r2SCAN gives V6ZnAl (space group Amm2, orthorhombic) a field gradient Vzz (Zn) of -1.09 ×10²¹ V/m², a field gradient's asymmetry (Zn) of 0.52, a quadrupole coupling size (Zn) of 3.22 MHz, a highest NQR line (Zn) of 0.921 MHz, a field gradient Vzz (Al) of -0.34 ×10²¹ V/m² and a field gradient's asymmetry (Al) of 0.10.
r2SCAN gives Ti2Ni3Zn (space group P4/mmm, tetragonal) a field gradient Vzz (Ti) of 0.12 ×10²¹ V/m², a field gradient's asymmetry (Ti) of 0.00, a quadrupole coupling size (Ti) of 0.688 MHz, a highest NQR line (Ti) of 0.148 MHz, a field gradient Vzz (Zn) of -2.12 ×10²¹ V/m² and a field gradient's asymmetry (Zn) of 0.00.
r2SCAN+U+rVV10 predicts that C2H7MnO8P (space group P2_1/c, monoclinic) has a field gradient Vzz (Mn) of -3.25 ×10²¹ V/m², a field gradient's asymmetry (Mn) of 0.15, a quadrupole coupling size (Mn) of 26.0 MHz, a highest NQR line (Mn) of 7.76 MHz, a field gradient Vzz (P) of 2.86 ×10²¹ V/m² and a field gradient's asymmetry (P) of 0.67.
r2SCAN gives Bi6ZrO8(PO4)2 (space group C2) a field gradient Vzz (Zr) of -13.5 ×10²¹ V/m², a field gradient's asymmetry (Zr) of 0.25, a quadrupole coupling size (Zr) of 57.6 MHz, a highest NQR line (Zr) of 17.1 MHz, a field gradient Vzz (P) of -4.29 ×10²¹ V/m² and a field gradient's asymmetry (P) of 0.65.
r2SCAN+rVV10 gives C4H7LiO2 (space group P21/c) a field gradient Vzz (Li) of 0.074 ×10²¹ V/m², a field gradient's asymmetry (Li) of 0.45, a quadrupole coupling size (Li) of 0.072 MHz and a highest NQR line (Li) of 0.037 MHz.
r2SCAN+U gives Li2AgCrCl6 (space group R3, rhombohedral) a field gradient Vzz (Ag) of 0.62 ×10²¹ V/m², a field gradient's asymmetry (Ag) of 0.00, a field gradient Vzz (Cr) of -0.026 ×10²¹ V/m², a field gradient's asymmetry (Cr) of 0.00, a quadrupole coupling size (Cr) of 0.095 MHz and a highest NQR line (Cr) of 0.047 MHz.
r2SCAN+rVV10 gives Y4PSe2 (space group R-3m, rhombohedral) a field gradient Vzz (P) of 0.72 ×10²¹ V/m², a field gradient's asymmetry (P) of 0.00, a field gradient Vzz (Se) of 0.70 ×10²¹ V/m² and a field gradient's asymmetry (Se) of 0.00.
r2SCAN+rVV10 predicts that LuSeBr (space group Pmmn, orthorhombic) has a field gradient Vzz (Br) of -10.8 ×10²¹ V/m², a field gradient's asymmetry (Br) of 0.35, a quadrupole coupling size (Br) of 80.4 MHz and a highest NQR line (Br) of 41.0 MHz.
r2SCAN gives Ca2Cu3ZnSn4 (space group P-4m2, tetragonal) a field gradient Vzz (Ca) of 1.22 ×10²¹ V/m², a field gradient's asymmetry (Ca) of 0.26, a quadrupole coupling size (Ca) of 1.20 MHz, a highest NQR line (Ca) of 0.256 MHz, a field gradient Vzz (Zn) of -1.63 ×10²¹ V/m² and a field gradient's asymmetry (Zn) of 0.00.
r2SCAN+rVV10 predicts that Cs2PbAs2S6 (space group P-3m1) has a field gradient Vzz (Cs) of 0.52 ×10²¹ V/m², a field gradient's asymmetry (Cs) of 0.00, a quadrupole coupling size (Cs) of 0.043 MHz, a highest NQR line (Cs) of 0.009 MHz, a field gradient Vzz (Pb) of -4.12 ×10²¹ V/m² and a field gradient's asymmetry (Pb) of 0.00.
r2SCAN+rVV10 gives KHSe3 (space group P-1) a field gradient Vzz (K) of 1.64 ×10²¹ V/m², a field gradient's asymmetry (K) of 0.29, a quadrupole coupling size (K) of 2.39 MHz, a highest NQR line (K) of 1.21 MHz, a field gradient Vzz (H) of 1.60 ×10²¹ V/m² and a field gradient's asymmetry (H) of 0.11.
r2SCAN+rVV10 predicts that Sb3SeBr4Cl3 (space group P3m1, trigonal) has a field gradient Vzz (Cl) of -11.9 ×10²¹ V/m², a field gradient's asymmetry (Cl) of 0.02, a quadrupole coupling size (Cl) of 23.5 MHz and a highest NQR line (Cl) of 11.8 MHz.
r2SCAN predicts that Ba2Ni (space group P4_2/mnm, tetragonal) has a field gradient Vzz (Ba) of 2.53 ×10²¹ V/m², a field gradient's asymmetry (Ba) of 0.20, a quadrupole coupling size (Ba) of 14.4 MHz, a highest NQR line (Ba) of 7.26 MHz, a field gradient Vzz (Ni) of -1.06 ×10²¹ V/m² and a field gradient's asymmetry (Ni) of 0.55.
r2SCAN+rVV10 gives YScSe3 (space group Imm2, orthorhombic) a field gradient Vzz (Y) of -0.36 ×10²¹ V/m², a field gradient's asymmetry (Y) of 0.99, a field gradient Vzz (Sc) of 1.54 ×10²¹ V/m², a field gradient's asymmetry (Sc) of 0.28, a quadrupole coupling size (Sc) of 8.21 MHz and a highest NQR line (Sc) of 1.75 MHz.
r2SCAN predicts that Sc3S2 (space group R-3m, rhombohedral) has a field gradient Vzz (S) of 0.59 ×10²¹ V/m², a field gradient's asymmetry (S) of 0.00, a quadrupole coupling size (S) of 0.991 MHz and a highest NQR line (S) of 0.496 MHz.
r2SCAN predicts that AlSnIrO6 (space group P-31c, trigonal) has a field gradient Vzz (O) of 8.43 ×10²¹ V/m², a field gradient's asymmetry (O) of 0.77, a quadrupole coupling size (O) of 5.22 MHz and a highest NQR line (O) of 1.43 MHz.
r2SCAN gives MnRh4Sn2 (space group R-3m) a field gradient Vzz (Mn) of 0.08 ×10²¹ V/m², a field gradient's asymmetry (Mn) of 0.00, a quadrupole coupling size (Mn) of 0.648 MHz, a highest NQR line (Mn) of 0.195 MHz, a field gradient Vzz (Sn) of 1.01 ×10²¹ V/m² and a field gradient's asymmetry (Sn) of 0.00.
r2SCAN gives Sc2Fe2Ga2C (space group C2/m, monoclinic) a field gradient Vzz (Ga) of -5.70 ×10²¹ V/m², a field gradient's asymmetry (Ga) of 0.68, a quadrupole coupling size (Ga) of 23.6 MHz, a highest NQR line (Ga) of 12.6 MHz, a field gradient Vzz (C) of -1.53 ×10²¹ V/m² and a field gradient's asymmetry (C) of 0.53.
r2SCAN+rVV10 predicts that Cs3PbBi2 (space group Ibam) has a field gradient Vzz (Pb) of 3.37 ×10²¹ V/m², a field gradient's asymmetry (Pb) of 0.28, a field gradient Vzz (Bi) of -70.3 ×10²¹ V/m², a field gradient's asymmetry (Bi) of 0.67, a quadrupole coupling size (Bi) of 717 MHz and a highest NQR line (Bi) of 115 MHz.
r2SCAN gives Sc6Cu5Al (space group Cmmm) a field gradient Vzz (Al) of 0.32 ×10²¹ V/m², a field gradient's asymmetry (Al) of 0.02, a quadrupole coupling size (Al) of 1.12 MHz and a highest NQR line (Al) of 0.337 MHz.
r2SCAN+rVV10 predicts that In3SbSe6 (space group P2_1/m, monoclinic) has a field gradient Vzz (Sb) of -10.3 ×10²¹ V/m², a field gradient's asymmetry (Sb) of 0.18, a quadrupole coupling size (Sb) of 135 MHz and a highest NQR line (Sb) of 40.1 MHz.
r2SCAN predicts that La4Pd3Cu (space group Pmm2) has a field gradient Vzz (Cu) of 3.24 ×10²¹ V/m², a field gradient's asymmetry (Cu) of 0.67, a quadrupole coupling size (Cu) of 17.2 MHz and a highest NQR line (Cu) of 9.25 MHz.
r2SCAN predicts that AcAg2BS4 (space group I222, orthorhombic) has a field gradient Vzz (Ag) of 12.5 ×10²¹ V/m², a field gradient's asymmetry (Ag) of 0.23, a field gradient Vzz (Ac) of -17.4 ×10²¹ V/m², a field gradient's asymmetry (Ac) of 0.07, a field gradient Vzz (B) of 0.23 ×10²¹ V/m² and a field gradient's asymmetry (B) of 0.13.
r2SCAN gives Ni2Cu3Ga (space group Cmcm, orthorhombic) a field gradient Vzz (Ga) of 3.02 ×10²¹ V/m², a field gradient's asymmetry (Ga) of 0.65, a quadrupole coupling size (Ga) of 12.5 MHz and a highest NQR line (Ga) of 6.67 MHz.
r2SCAN+rVV10 gives C18H13Cl2N3OS (space group P-1) a field gradient Vzz (O) of 17.6 ×10²¹ V/m², a field gradient's asymmetry (O) of 0.77, a quadrupole coupling size (O) of 10.9 MHz, a highest NQR line (O) of 3.00 MHz, a field gradient Vzz (S) of 18.0 ×10²¹ V/m² and a field gradient's asymmetry (S) of 0.93.
r2SCAN+U gives NaMn(AsO4)(CO3) (space group P2_1, monoclinic) a field gradient Vzz (Na) of -1.34 ×10²¹ V/m², a field gradient's asymmetry (Na) of 0.97, a quadrupole coupling size (Na) of 3.36 MHz, a highest NQR line (Na) of 1.92 MHz, a field gradient Vzz (Mn) of 0.42 ×10²¹ V/m² and a field gradient's asymmetry (Mn) of 0.78.
r2SCAN+U+rVV10 predicts that RbCaFe2I8 (space group P1, triclinic) has a field gradient Vzz (Rb) of 0.41 ×10²¹ V/m², a field gradient's asymmetry (Rb) of 0.74, a quadrupole coupling size (Rb) of 1.33 MHz, a highest NQR line (Rb) of 0.724 MHz, a field gradient Vzz (Ca) of -0.21 ×10²¹ V/m² and a field gradient's asymmetry (Ca) of 0.68.
r2SCAN+rVV10 gives Ag3Bi3ZrSe8 (space group R-3m, rhombohedral) a field gradient Vzz (Ag) of -0.79 ×10²¹ V/m², a field gradient's asymmetry (Ag) of 0.23, a field gradient Vzz (Bi) of -3.42 ×10²¹ V/m², a field gradient's asymmetry (Bi) of 0.51, a quadrupole coupling size (Bi) of 34.9 MHz and a highest NQR line (Bi) of 5.70 MHz.
r2SCAN predicts that CsRbCdGe (space group Amm2, orthorhombic) has a field gradient Vzz (Cs) of -5.58 ×10²¹ V/m², a field gradient's asymmetry (Cs) of 0.03, a quadrupole coupling size (Cs) of 0.463 MHz, a highest NQR line (Cs) of 0.099 MHz, a field gradient Vzz (Rb) of -2.48 ×10²¹ V/m² and a field gradient's asymmetry (Rb) of 0.07.
r2SCAN+rVV10 predicts that C22H16N2 (space group P-1, triclinic) has a field gradient Vzz (N) of -9.27 ×10²¹ V/m², a field gradient's asymmetry (N) of 0.29, a quadrupole coupling size (N) of 4.58 MHz and a highest NQR line (N) of 3.76 MHz.
r2SCAN gives CaScRuO6 (space group P-31c, trigonal) a field gradient Vzz (O) of -3.86 ×10²¹ V/m², a field gradient's asymmetry (O) of 0.76, a quadrupole coupling size (O) of 2.39 MHz and a highest NQR line (O) of 0.658 MHz.
r2SCAN predicts that VCrAl (space group P3m1) has a field gradient Vzz (V) of -1.31 ×10²¹ V/m², a field gradient's asymmetry (V) of 0.00, a quadrupole coupling size (V) of 1.64 MHz, a highest NQR line (V) of 0.352 MHz, a field gradient Vzz (Cr) of -0.59 ×10²¹ V/m² and a field gradient's asymmetry (Cr) of 0.00.